* zb-GaN:Zn,Nb with Zn on 16.7% and Nb on 8.33% of cation sites, unstressed, disorder represented by a single Ga<sub>36</sub>Zn<sub>8</sub>Nb<sub>4</sub>N<sub>48</sub> quasirandom cell: r²SCAN+rVV10 (remark: not checked against measurements) lattice parameter a 4.537 Å